Calculated properties

Compound; System; Theory; Remark; Result
the gas-phase ion-pair formation e⁻ + Sn(allyl)Cl3 → Sn(allyl)Cl2⁺ (rearranged) + Cl⁻ + e⁻; -; B2GP-PLYP-D3(BJ)//ωB97X-D3(BJ); not checked against measurements; thermochemical threshold energy at 0 K 7.15 eV
Al (fcc) sigma-7 (321)[1̄11] symmetric tilt grain boundary with Bi solute; on an Al site at a distance of 2.1 Å from the grain boundary plane, 1 solute atom per 1.19 nm² of boundary; r2SCAN; this method missed its lab check; segregation energy from a substitutional site in bulk Al (negative if bound) -0.84 eV
amorphous In-Ga-Zn oxide (In:Ga:Zn = 1:3:6); "O atom (bonded to 2 In and 2 Zn; 3.88 Å from the defect) at interstitial H (charge +1; as a hydroxyl; nearest metals Ga at 2.4 Å, Zn at 2.4 Å, Zn at 2.6 Å, Ga at 3.2 Å and Zn at 3.4 Å)"; r2SCAN; "such values missed their lab check; a learned potential made the glass"; "quadrupole coupling C_Q of ¹⁷O -2.38 MHz; field-gradient asymmetry η 0.14"
clean Si(001)-2×1 at an in-plane strain of −1.5%; neutral Sn atom on Si's site, periodic surface cell, 2.29 nm²; r2SCAN+rVV10; -; "mean length of the Sn atom's bonds to the host (in the top atomic layer) 2.67 Å; mean length of the Sn atom's bonds to the host (in the second atomic layer) 2.58 Å; mean length of the Sn atom's bonds to the host (in the third atomic layer (between the dimer rows)) 2.54 Å; mean length of the Sn atom's bonds to the host (in the third atomic layer (under a dimer row)) 2.74 Å; mean length of the Sn atom's bonds to the host (in the fourth atomic layer (between the dimer rows)) 2.54 Å; mean length of the Sn atom's bonds to the host (in the fourth atomic layer (under a dimer row)) 2.52 Å"
Σ49 (853)[-111] symmetric tilt grain boundary in diamond-cubic Si; -; r2SCAN; "a lower structure may exist; may depend on the cell's size"; shortest Si-Si distance 2.26 Å
clean m-HfO₂(1̄11); one impact of a neutral 25 eV Ne atom, incident along the normal, aimed at a point 0.1 Å from the highest Hf atom, on a line that passes 1.69 Å from O at the top and 0.10 Å from Hf 0.9 Å below the top, slab at 0 K, at the moment of the greatest force on the projectile; PBEsol on r2SCAN geometries; "not checked against measurements; one trajectory, not a mean"; potential energy (relative to the slab at rest and the projectile far away) 21.84 eV
SiH₂Cl₂ on clean Ta(110); coverage 0.81 per nm², reacted: split into SiH (on Ta), H (on Ta) and 2 × Cl (on Ta), 1 Si-H and 2 Si-Cl bonds opened; vdW-DF2; -; shortest bond from adsorbate Si to surface Ta 2.56 Å
amorphous InGaO_x (In/Ga = 1/1); "In atom (neighbours O at 2.11, 2.12, 2.15, 2.16, 2.21 and 2.43 Å; nearest metal Ga at 2.94 Å; 4.99 Å from the defect) at an O vacancy (charge +1; the missing O was bonded to 1 In and 2 Ga; nearest metals Ga at 1.7 Å, In at 1.9 Å, Ga at 2.6 Å, Ga at 3.3 Å and In at 3.4 Å)"; HSE06 on r2SCAN geometries; "a learned potential made the glass; this form is never the stable one in HSE06"; "net s spin on the atom (in its PAW sphere) 0.002 electrons; net p spin on the atom (in its PAW sphere) 0.001 electrons; net d spin on the atom (in its PAW sphere) 0.001 electrons"
hexafluorobutadiene adsorbed on amorphous Al2O3 with 7.2 OH per nm²; molecularly adsorbed at 0.90 per nm²; ωB97M-V//r2SCAN+rVV10; "not checked against measurements; one small patch, and a learned potential made the glass; the surface is metastable, as it has a lower form"; adsorption energy (negative if bound) -0.91 eV
gas-phase dissociation Hacnac⁺ → CH3NHC(CH3)CHCO⁺ + CH3; parent molecule: 4-methylamino-3-penten-2-one; ωB97M-V//ωB97X-D3(BJ); not checked against measurements; dissociation energy at 0 K 1.50 eV
hydrogenated amorphous silicon carbonitride (SiCN:H) with 21% H (modelled as Si46N32C26H28); reaction Si-N + NH3 → Si-NH2 + H-N of one molecule with one Si-N bond, at one 1.86 Å bond picked as typical, with the attacked Si bonded to 2 N and 2 C, and the leaving N to 3 Si at angles of 117° and 128° to the bond, with the molecule beside it, before it reacts; r2SCAN+rVV10; "the glass is a bond-switching model; other bonds change too"; "distance from the attacked Si to the leaving N 1.86 Å; distance from the attacked Si to the molecule's N 5.34 Å; distance from the molecule's N to the transferred H 1.03 Å; distance from the leaving N to the transferred H 4.45 Å"
amorphous Ta₂O₅ with 4.7 OH/nm²; "HfCl4 adsorbed on a full inhibitor layer of acetic acid (bound by AcOH + OH* → C2H3O2* + H2O; 3.9 per nm²), simulation cell cross-section 1.27 nm²"; transition-state theory on HSE06-D3(BJ)//r2SCAN+rVV10; "not checked against measurements; one patch of a glass that a learned potential made; the slab has a lower form; with estimated vibrations"; "Arrhenius activation energy of molecular desorption (250 °C) 1.98 eV; log10 of the rate constant of molecular desorption in s⁻¹ (150 °C) -6.5; log10 of the rate constant of molecular desorption in s⁻¹ (250 °C) -2.0; log10 of the rate constant of molecular desorption in s⁻¹ (350 °C) 1.1"
gaseous HfCl3(OSiMe3)⁻; doublet, anion of: trichloro(trimethylsiloxo)hafnium; ωB97X-D3(BJ); -; "shortest Hf-Cl distance (center to ligand) 2.429 Å; longest Hf-Cl distance (center to ligand) 2.447 Å; Hf-O distance 1.971 Å; smallest Cl-Hf-Cl angle 94 degrees; largest Cl-Hf-Cl angle 149 degrees; smallest Cl-Hf-O angle 93 degrees"
the gas-phase dissociative ionization e⁻ + SeO2Br2 → SeOBr2⁺ + O + 2 e⁻; -; PBE0-D3(BJ)//ωB97X-D3(BJ); not checked against measurements; thermochemical threshold energy at 0 K 12.47 eV
amorphous HfO₂ film on amorphous Al₂O₃; "O atom (bonded to 1 Al at 1.84 Å and 2 Hf at 2.08 to 2.12 Å; 2.8 Å from the defect's centre; 1.7 Å into the amorphous HfO2 from the interface) at an O vacancy (charge +1; spin moment 1 μB; 3.1 Å into the amorphous HfO2 from the interface) in a stack"; HSE06 ΔSCF; "atoms' shifts narrowly missed their lab check; one small model of the interface; the mean of any spin-split line"; core-level O 1s binding-energy shift (relative to the same atom without the defect) 0.26 eV
tetragonal (P42/nmc) ZrO2 with Lu on 3.12% of the cation sites and Ta on 3.12% of the cation sites; stress-free, one quasi-random Zr30LuTaO64 cell; r2SCAN+rVV10; -; volume per cation site 33.61 Å³
1H-WS₂ monolayer, free-standing, with two side-by-side S vacancies in the upper S plane and one Cr atom; transition-state structure for through-plane migration across the sheet; r2SCAN+rVV10; -; deformation energy of the sheet 5.53 eV
surface-fluorinated bixbyite In₂O₃(111) (F coverage: 3.4 atoms/nm²); reaction InH* + 2 F* → In vacancy + InHF2(g) at a top In atom (originally bonded to 3 O and 3 F), 1.78 nm^2 surface supercell; ωB97M-V//r2SCAN+rVV10; "not checked against measurements; a state may be metastable"; desorption energy of the etch product 5.04 eV
the gas-phase dissociative ionization e⁻ + SiHFBr → SiHF⁺ + Br + 2 e⁻; -; CCSD(T)//ωB97X-D3(BJ); not checked against measurements; thermochemical threshold energy at 0 K 12.08 eV
reversible dissociation of C₃H₄N₂(aq) to C₃H₃N₂⁻(aq) and H⁺(aq); ligand, in any protonation state: imidazole; r2SCAN-D4/SMD//B3LYP-D4 with no outer waters and a literature proton hydration energy; "the same calculation in ωB97M-V/SMD missed its lab check; the method's mean absolute error on like measurements is 3.4 log units"; pKa at 25 °C 18.6
amorphous InGaZnO4 (cooled at 270 K/ps); O atom (neighbours Ga at 1.79 Å (which has 4 O), Ga at 1.88 Å (5 O), Zn at 2.01 Å (5 O)), defect-free, quenched sample 4, rearranged to a lower form, 1 eV broadening, energy scale calibrated to ZnO's measured peak; r2SCAN with half a core hole; "such values missed their lab check; a learned potential made the glass"; "onset of the O K-edge absorption (where the cross-section reaches 0.25 Mb) 532.66 eV; centroid of the O K-edge absorption (over 528 to 548 eV) 539.05 eV; peak energy of the O K-edge absorption (1st of 2 peaks) 536.0 eV; peak energy of the O K-edge absorption (2nd of 2 peaks) 539.1 eV"
solid In(iPr-amd)3; molecular crystal, space group R3, 1 formula unit per primitive cell, an ordered model of a disordered crystal; r2SCAN+rVV10//rev-vdW-DF2; the same calculation in rev-vdW-DF2 missed its lab check on differences between like compounds; "static sublimation energy (no vibrations) 143.3 kJ/mol; sublimation enthalpy at 298 K 140.5 kJ/mol"
the reaction Ti(CH3)Cl3* → TiCl3* + CH3* on Al-terminated γ-TiAl(110); -; rev-vdW-DF2; this method puts whole depositions too far uphill; reaction energy (each species adsorbed separately) 0.44 eV
amorphous SiBCN with 8 at.% H (Si₂₈B₂₄N₅₄C₈H₁₀ model); reaction B-N + H2 → B-H + H-N of one molecule with one B-N bond, for a typical B–N bond of 1.46 Å, with 2 N and 1 C neighbors on the attacked B and 2 B and 1 Si on the leaving N, whose other bonds make angles of 113° and 137° with this bond; r2SCAN+rVV10; "the glass is a bond-switching model; other bonds change too; this glass's gap and easiest reactions may be those of defects"; zero-point correction to the transition-state energy (relative to the free gas and the empty glass) 0.17 eV